DFT results

Compound, Case, Theory, Remark, Shortest bond from adsorbate Si to surface Ir [Å], Longest C-H bond length within the adsorbate [Å], C-Si bond length within the adsorbate [Å], Si-H bond length within the adsorbate [Å]
SiH2CH3 adsorbed on Si-terminated IrSi(011) (axes b < a < c) precovered with 19.1 Ir per nm², 1.57 nm² cell, rev-vdW-DF2, an adsorbed state may be short-lived, 2.37, 1.11, 1.89, 1.50